Calculated properties

r²SCAN predicts that an O atom (bonded to 3 Ga; 3.51 Å from the defect) at interstitial H (charge -1; as a hydroxyl; nearest metals Ga at 2.4 Å, Ga at 2.4 Å, Ga at 2.8 Å, Ga at 3.2 Å and Ga at 3.4 Å) in amorphous Ga2O3 (remark: such values missed their lab check; a learned potential made the glass; metals trap two of the electrons, and in HSE06 such forms are almost never as stable as charge +1; includes a lasting rearrangement of the glass) has a ¹⁷O quadrupole coupling C_Q (eQV_zz/h) of 4.20 MHz and a η_Q of 0.52.

PBE0-D3(BJ)//ωB97X-D3(BJ) predicts that the polar dissociation of an isolated FeCl(CO)3 molecule to Fe(CO)3⁺ and Cl⁻ by electron impact (remark: not checked against measurements; a ground state's spin is unsure) has a minimum energy thermochemically required for the reaction at 0 K of 6.99 eV.

harmonic transition-state theory on r²SCAN+rVV10//rev-vdW-DF2 predicts that the dissociation step *Sc(C2H4)Br2 → *ScBr2 + *C2H4 on the (111) facet of Al3Sc terminated by both Al and Sc (remark: the same calculation in rev-vdW-DF2 missed its lab check on barriers) has a decadic logarithm of the forward rate coefficient in s⁻¹ at 200 °C of 7.9, a decadic logarithm of the forward rate coefficient in s⁻¹ at 300 °C of 9.1, a decadic logarithm of the forward rate coefficient in s⁻¹ at 400 °C of 9.9 and a 300 °C reverse rate constant per site at unit coverages, log10(k/s⁻¹) of 9.0.

B2GP-PLYP-D3(BJ)//ωB97X-D3(BJ) gives the gas-phase dissociative electron attachment e⁻ + InEtCl → InCl + C2H5⁻ (remark: not checked against measurements) a minimum energy thermochemically required for the reaction at 0 K of 0.72 eV.

r²SCAN+rVV10 gives a 2-atom Sn cluster on bare θ-TaN(0001), ending in Ta (lowest form found, unreacted with the surface) (remark: this method missed its lab check; the program warned about an electronic state; the slab's magnetism may be an artefact) a cluster binding energy per atom vs. separated adatoms on the surface (positive = bound) of 0.15 eV, an E_detach (one atom to an isolated adatom) of 0.29 eV and an average energy per atom needed to remove all atoms of the cluster from the surface to vacuum as free atoms of 4.89 eV.

ωB97M-V/SMD//B3LYP-D4 gives the aqueous cleavage of the In-O bond of In(OH)2(H2O)-OSi(OH)3 (a cluster model of a silicate of In) by acid hydrolysis with H3O⁺ (3 extra explicit H2O, [etchant] = 1 M, hydrolysis pathway) (remark: this method missed its lab check; the metal has fewer neighbors than in many solids, so may react far more easily than its film; the metal may hold too few waters; ωB97M-V's barriers on metals are below measured ones; forms with a further bridge, which can be much lower, were left out) a gas-phase electronic contribution to the activation free energy at 25 °C of 40.7 kJ/mol, a solvation part of ΔG_act (continuum model, T = 25 °C) of 1.6 kJ/mol, a ΔZPE term of the free-energy barrier ΔG‡ at 25 °C of -2.6 kJ/mol, a thermal enthalpy part of the Gibbs energy barrier at 25 °C of -3.1 kJ/mol and a ΔG‡ − ΔH‡ at 25 °C (entropic term, −TΔS‡) of 5.7 kJ/mol.

CCSD(T)//PBE0-D3(BJ) predicts that the gas-phase reaction SiF2(CH3)2 → SiF2(CH2)(CH3) + H (remark: not checked against measurements) has a ΔH_298K of reaction of 426.7 kJ/mol.

LAK on r²SCAN geometries gives an In atom (bonded to 5 O; 2.62 Å from the defect) at interstitial H (charge +1; as a hydroxyl; nearest metals In at 2.6 Å, In at 2.6 Å, Ga at 2.8 Å, Zn at 3.1 Å and In at 3.1 Å) in low-density amorphous InGaZnO4 (5.53 g/cm³) (remark: such values missed their lab check, which had only other elements; a learned potential made the glass; includes a lasting rearrangement of the glass) a nuclear quadrupole interaction constant C_Q(¹¹⁵In) of 279 MHz.

RPBE on r²SCAN geometries gives Mo_Nb substitutional defect in amorphous NbN (mean of the per-site values) (remark: not checked against measurements; a learned potential made the glass; sites were chosen for an easy hop of the host's atom) a solute–vacancy binding energy for an adjacent Nb vacancy (positive = attraction) of -0.13 eV.

PBE0-D3(BJ)//ωB97X-D3(BJ) predicts that the polar dissociation of an isolated RuCl2(CO) molecule to RuCl(CO)⁺ and Cl⁻ by electron impact (remark: not checked against measurements) has a minimum energy thermochemically required for the reaction at 0 K of 8.46 eV.

r²SCAN predicts that Au on Ir's site at the coherent twin boundary on (111) in Ir (#225) (remark: not checked against measurements) has a ΔE_seg (site adjacent to the fault plane, nearest position, negative = segregation favored) of -0.116 eV.

GGA-PBEsol gives Hf2Ni3Si4 (#64) (r2SCAN-relaxed structure, a < c < b) a specific Sharvin conductance, (001) plane of 0.380 ×10¹⁵ S/m², a specific Sharvin conductance, (100) plane of 0.449 ×10¹⁵ S/m², a specific Sharvin conductance, (010) plane of 0.248 ×10¹⁵ S/m², a specific Sharvin conductance, (110) plane of 0.437 ×10¹⁵ S/m², a specific Sharvin conductance, (101) plane of 0.425 ×10¹⁵ S/m² and a specific Sharvin conductance, (011) plane of 0.364 ×10¹⁵ S/m².